Computed values

We ran r2SCAN+U on ThPaV2O8 [I-4] and found that its site-projected magnetic moment of Pa is 0.10 μB.
When monoclinic MgNiIr<sub>2</sub> [C2/m] is calculated with r2SCAN, the site-projected magnetic moment of Ni is 0.73 μB and the site-projected magnetic moment of Ir is 0.20 μB.
We ran r2SCAN on monoclinic Y<sub>4</sub>NiBi [P2<sub>1</sub>/m] and found that its site-projected magnetic moment of Ni is -0.03 μB.
We ran r2SCAN on tetragonal LaScGe [I4/mmm] and found that its site-projected magnetic moment of La is 0.26 μB, its site-projected magnetic moment of Sc is 0.23 μB and its site-projected magnetic moment of Ge is -0.05 μB.
We ran r2SCAN on rhombohedral Sc<sub>2</sub>Ru<sub>3</sub>Cu [R-3m] and found that its site-projected magnetic moment of Sc is -0.10 μB and its site-projected magnetic moment of Ru is 0.39 μB.
We ran r2SCAN+rVV10 on Ac2K2S6U [C2/m] and found that its site-projected magnetic moment of U is 1.90 μB.
When monoclinic ZnInTiF<sub>6</sub> [C2/c] is calculated with r2SCAN+U, the site-projected magnetic moment of Ti is 0.73 μB.
When rhombohedral Mn<sub>3</sub>Ni<sub>4</sub>Zn [R-3m] is calculated with r2SCAN, the site-projected magnetic moment of Zn is -0.05 μB.
We ran r2SCAN on tetragonal CoNi<sub>5</sub>Zn<sub>4</sub> [P4/mmm] and found that its site-projected magnetic moment of Co is 2.11 μB.
We ran r2SCAN+U on trigonal RbNaMoF<sub>6</sub> [P-31c] and found that its site-projected magnetic moment of Mo is 1.12 μB.
When orthorhombic Zr<sub>5</sub>FeBi<sub>2</sub> [Pbam] is calculated with r2SCAN, the site-projected magnetic moment of Fe is -0.83 μB.
We ran r2SCAN+U on triclinic CsWH<sub>2</sub>F<sub>8</sub> [P-1] and found that its site-projected magnetic moment of W is 0.42 μB.
When monoclinic TlCeBr<sub>4</sub> [C2/c] is calculated with r2SCAN+U, the site-projected magnetic moment of Ce is 1.00 μB.
We ran r2SCAN on Fe2Pt3 [Fdd2] and found that its site-projected magnetic moment of Fe is 3.36 μB.
We ran r2SCAN on tetragonal Ti<sub>4</sub>Pd<sub>4</sub>Au [I4/mmm] and found that its site-projected magnetic moment of Ti is 0.37 μB, its site-projected magnetic moment of Pd is 0.07 μB and its site-projected magnetic moment of Au is 0.04 μB.
We ran r2SCAN+rVV10 on cubic CsNpS<sub>3</sub> [Pm-3m] and found that its site-projected magnetic moment of Np is 2.39 μB and its site-projected magnetic moment of S is -0.17 μB.
We ran r2SCAN on cubic MnNiIrAl [F-43m] and found that its site-projected magnetic moment of Mn is 3.71 μB, its site-projected magnetic moment of Ni is 0.88 μB and its site-projected magnetic moment of Ir is 0.43 μB.
When Rh12GaB6 [Im-3] is calculated with r2SCAN, the site-projected magnetic moment of Rh is 0.18 μB.
When rhombohedral Ce<sub>4</sub>UO<sub>8</sub>S<sub>2</sub> [R-3m] is calculated with r2SCAN+rVV10, the site-projected magnetic moment of U is 0.89 μB.
When Na2MnV2S6 [C2/m] is calculated with r2SCAN, the site-projected magnetic moment of Mn is 3.39 μB and the site-projected magnetic moment of V is 1.66 μB.
When cubic Co<sub>7</sub>Ru [Fm-3m] is calculated with r2SCAN, the site-projected magnetic moment of Ru is 1.30 μB.
When rhombohedral Rb<sub>4</sub>Sc<sub>3</sub>PaSe<sub>8</sub> [R-3m] is calculated with r2SCAN+rVV10, the site-projected magnetic moment of Pa is 1.09 μB.
When cubic CaMn<sub>3</sub>Ga<sub>4</sub>O<sub>12</sub> [Im-3] is calculated with r2SCAN+U, the site-projected magnetic moment of Mn is 3.28 μB and the site-projected magnetic moment of O is -0.06 μB.
We ran r2SCAN on orthorhombic Ni<sub>2</sub>Pt [Cmcm] and found that its site-projected magnetic moment of Ni is 0.88 μB and its site-projected magnetic moment of Pt is 0.38 μB.